Simulation summary

r2SCAN run on non-crystalline InGaZnO4 formed by cooling at 3 kelvin per picosecond, Ga atom (bonded to 4 O; 2.69 Å from the defect) at interstitial H (charge -1; as a hydroxyl; nearest metals Ga at 2.4 Å, In at 2.7 Å, Ga at 2.7 Å, In at 2.9 Å and Ga at 3.2 Å) (remark: such values missed their lab check; a learned potential made the glass; it may ionize in a larger cell; metals trap two of the electrons, and in HSE06 such forms are almost never as stable as charge +1) finished: C_Q(⁷¹Ga) = 12.0 MHz, EFG asymmetry parameter η = 0.69